DFT results

Zn3MgSi4N8 (P1, No. 1) by BLYP => average volume per atom 11.0 A^3/atom
Pb3HgSeTe3 (Amm2), (010) surface, 6.1 Å film by GGA-PBEsol => surface energy 0.44 J/m^2
Co5Ir (010) (Cmmm, No. 65), 15.8 Å thick film by MACE-MPA-0 (machine-learned potential) => surface energy 2.69 J/m^2
CeIr2Si2 (Cmme), Ge substituting for Si (5-fold site), 1 in 12 by LDA => lattice constant a 5.797 Å, cell parameter along the b axis 5.808 Å, unit-cell parameter c 9.793 Å, average of the 5 shortest interatomic distances from the doping site 2.465 Å, ΔV/V (per-atom volumes) 0.557 %